Calculated properties

We ran HSE on a Br substitutional on O in α-gallia and found that its distance from the Br atom to its nearest neighbour, Ga (charge +1) is 2.28 Å and its displacement of the Br atom from the lattice site (charge +1) is 0.18 Å.